According to PET-OMat-S (machine-learned potential), Ca2Rh3In in R-3m has a B0 of 98 GPa.